* Sn3C4 in C2/m: DFT (r2SCAN) D_calc 6.480 g/cc, average nearest-neighbour interatomic distance 1.809 Å, lattice constant a 15.09 Å, b lattice parameter 3.467 Å, lattice constant c 8.576 Å, β (conventional cell) 112.6 deg
* ZrWTi2Si4 in Pmmm, No. 47: DFT (r2SCAN) D_calc 6.552 g/cc, average nearest-neighbour interatomic distance 2.586 Å, lattice constant a 3.621 Å, b lattice parameter 4.495 Å, lattice constant c 7.522 Å, ⟨d⟩ from the W site to its 12 NNs 2.778 Å
* C2H8CaN2O4Te2 in P21/c, at 8 GPa: r2SCAN+rVV10 D_calc 3.485 g/cc, average nearest-neighbour interatomic distance 1.194 Å, ⟨d⟩ from the Ca site to its 6 NNs 2.399 Å
* C15 ZrCo2, biaxially strained by +1.5% in the (001) plane: DFT (r2SCAN) D_calc 8.546 g/cc, average nearest-neighbour interatomic distance 2.550 Å, distance from cobalt to the closest atom in its first coordination shell 2.419 Å, maximum first-shell Co–neighbour separation r_max 2.455 Å, (001) out-of-plane strain -1.432 %; vs experiment: unstrained ZrCo2 (Fd-3m): density = 8.46 g/cm³
* ordered HgS0.25Te0.75 in P-43m, No. 215, biaxially strained by +1.5% in the (001) plane: DFT (r2SCAN) D_calc 7.577 g/cc, average nearest-neighbour interatomic distance 2.714 Å, distance from sulfur to the closest atom in its first coordination shell 2.636 Å, maximum first-shell S–neighbour separation r_max 2.636 Å, (001) out-of-plane strain -2.208 %
* Mn2Pd3Al in P4mm: DFT (PBEsol) D_calc 8.808 g/cc, average nearest-neighbour interatomic distance 2.584 Å, lattice constant a 3.197 Å, lattice constant c 8.414 Å, ⟨d⟩ from the Pd site to its 10 NNs 2.701 Å
* Al2NP in Pmma, No. 51: r2SCAN+D3(BJ) (remark: doubtful: the cells may differ in a second way, such as a distortion that only some of them made, so their differences needn't come from the stated change) D_calc 2.916 g/cc, lattice constant a 4.928 Å
* Cu2ZnSnO4 in P1: hybrid DFT (HSE06) D_calc 6.165 g/cc, average nearest-neighbour interatomic distance 1.889 Å, lattice constant a 6.357 Å, b lattice parameter 7.533 Å, lattice constant c 7.568 Å
* RbSbH6 in Pmmm, No. 47, at 2.5 GPa: r2SCAN+D3(BJ) D_calc 3.243 g/cc, average nearest-neighbour interatomic distance 1.526 Å, ⟨d⟩ from the Sb site to its 8 NNs 2.432 Å
* ordered ZrAuAl0.25Ga0.75 in P-43m, No. 215, [001] axis strained uniaxially by +1%: hybrid DFT (HSE06) D_calc 9.363 g/cc, average nearest-neighbour interatomic distance 2.708 Å, distance from zirconium to the closest atom in its first coordination shell 2.708 Å, maximum first-shell Zr–neighbour separation r_max 2.733 Å, mean lateral strain ε_lat -0.340 %
* PbPd6Bi in Amm2: DFT (r2SCAN) D_calc 12.84 g/cc, average nearest-neighbour interatomic distance 2.876 Å, lattice constant a 8.166 Å, b lattice parameter 5.787 Å, lattice constant c 17.32 Å
* CsGeH in P21/m: DFT (PBEsol) D_calc 4.262 g/cc, average nearest-neighbour interatomic distance 2.021 Å, lattice constant a 5.380 Å, b lattice parameter 4.211 Å, lattice constant c 7.525 Å, β (conventional cell) 109.3 deg
* Ti2Fe in Fd-3m, No. 227: DFT (PBEsol) D_calc 5.932 g/cc, average nearest-neighbour interatomic distance 2.493 Å, lattice constant a 11.07 Å, ⟨d⟩ from the Fe site to its 6 NNs 2.493 Å; vs experiment: a = 11.33 Å
* ZrCo6P4 in P-6m2, No. 187: DFT (r2SCAN) D_calc 7.623 g/cc, average nearest-neighbour interatomic distance 2.241 Å, lattice constant a 6.441 Å, lattice constant c 3.448 Å, average Co-site bond length (first coordination sphere) 2.493 Å
* BiTiF6 in R-3: DFT (r2SCAN) D_calc 4.976 g/cc, average nearest-neighbour interatomic distance 2.013 Å, lattice constant a 5.343 Å, lattice constant c 15.02 Å, ⟨d⟩ from the Ti site to its 6 NNs 1.975 Å
* Sr2Co3O5 in Cmmm: DFT (r2SCAN) D_calc 5.438 g/cc, average nearest-neighbour interatomic distance 2.030 Å, lattice constant a 3.849 Å, b lattice parameter 19.46 Å, lattice constant c 3.523 Å, ⟨d⟩ from the Co site to its 4 NNs 1.923 Å